Simulation summary

1. AlRu (Pm-3m, #221), freestanding 1.04 nm (100) film, conduction along [011] at 300 K, ordered array of 5.6 oxygen adatoms per nm² on the upper face of 7 atomic layers ending in aluminum on both sides: DFT-r2SCAN (remark: not checked against measurements) conductance per unit width in the ballistic limit 9.43 G₀/nm, ballistic conductance per unit cross-sectional area 0.700 ×10¹⁵ S/m², ballistic conductance per area normalized to the bulk value 0.514, conductivity relative to bulk at the same constant relaxation time 0.486, ballistic conductance relative to the clean film along the same crystal direction 0.941
2. MoP (P-6m2, #187), freestanding 0.65 nm (11-20) film, 4 monolayers, 300 K, transport along [1-100]: PBEsol on rescaled r2SCAN geometries (remark: not checked against measurements) ballistic conductance per unit width at E − E_F = -0.2 eV 4.93 G₀/nm, ballistic conductance per unit width at E − E_F = -0.1 eV 3.60 G₀/nm, ballistic conductance per unit width at E − E_F = +0.1 eV 3.16 G₀/nm, ballistic conductance per unit width at E − E_F = +0.2 eV 4.00 G₀/nm
3. Si2W (I4/mmm, #139), freestanding 1.36 nm (110) film, 6 monolayers, 300 K, transport along [1-1-1]: PBEsol + non-self-consistent spin-orbit coupling on rescaled r2SCAN geometries (remark: not checked against measurements) ballistic conductance per unit width at E − E_F = -0.2 eV 7.56 G₀/nm, ballistic conductance per unit width at E − E_F = -0.1 eV 7.40 G₀/nm, ballistic conductance per unit width at E − E_F = +0.1 eV 5.82 G₀/nm, ballistic conductance per unit width at E − E_F = +0.2 eV 5.69 G₀/nm
4. MoSi2 (I4/mmm), free-standing 0.68 nm thick (110) film, 3 atomic layers, with 5.6 N atoms/nm² adsorbed in an ordered layer on the top face, 300 K, current along [1-1-1]: PBEsol on rescaled r2SCAN geometries (remark: not checked against measurements) ballistic conductance per unit width at E − E_F = -0.2 eV 4.46 G₀/nm, ballistic conductance per unit width at E − E_F = -0.1 eV 4.68 G₀/nm, ballistic conductance per unit width at E − E_F = +0.1 eV 3.29 G₀/nm, ballistic conductance per unit width at E − E_F = +0.2 eV 2.79 G₀/nm
5. Au (Fm-3m, #225), freestanding 0.71 nm (111) film, 3 monolayers, 300 K, transport along [10-1]: PBEsol + non-self-consistent spin-orbit coupling on rescaled r2SCAN geometries (remark: not checked against measurements) ballistic conductance per unit width at E − E_F = -0.2 eV 8.52 G₀/nm, ballistic conductance per unit width at E − E_F = -0.1 eV 8.94 G₀/nm, ballistic conductance per unit width at E − E_F = +0.1 eV 9.31 G₀/nm, ballistic conductance per unit width at E − E_F = +0.2 eV 9.25 G₀/nm
6. Mo (Im-3m), free-standing 0.63 nm thick (100) film, 4 atomic layers, with 10.1 F atoms/nm² adsorbed in an ordered layer on the top face, 300 K, current along [001]: RPBE on rescaled r2SCAN geometries (remark: not checked against measurements) ballistic conductance per unit width at E − E_F = -0.2 eV 8.04 G₀/nm, ballistic conductance per unit width at E − E_F = -0.1 eV 7.26 G₀/nm, ballistic conductance per unit width at E − E_F = +0.1 eV 6.90 G₀/nm, ballistic conductance per unit width at E − E_F = +0.2 eV 6.95 G₀/nm
7. Al3Sc (Pm-3m, #221), freestanding 0.61 nm (100) film, conduction along [010] at 300 K, ordered array of 6 fluorine adatoms per nm² on the upper face of 3 atomic layers ending in aluminum on both sides: RPBE on rescaled r2SCAN geometries (remark: not checked against measurements) conductance per unit width in the ballistic limit 5.35 G₀/nm, ballistic conductance per unit cross-sectional area 0.668 ×10¹⁵ S/m², ballistic conductance per area normalized to the bulk value 1.16, conductivity relative to bulk at the same constant relaxation time 0.878, ballistic conductance relative to the clean film along the same crystal direction 0.944
8. Ir (Fm-3m, #225), freestanding 1.11 nm (111) film, 5 monolayers, 300 K, transport along [10-1]: PBEsol + non-self-consistent spin-orbit coupling on rescaled r2SCAN geometries (remark: not checked against measurements) ballistic conductance per unit width at E − E_F = -0.2 eV 25.4 G₀/nm, ballistic conductance per unit width at E − E_F = -0.1 eV 26.2 G₀/nm, ballistic conductance per unit width at E − E_F = +0.1 eV 24.0 G₀/nm, ballistic conductance per unit width at E − E_F = +0.2 eV 23.3 G₀/nm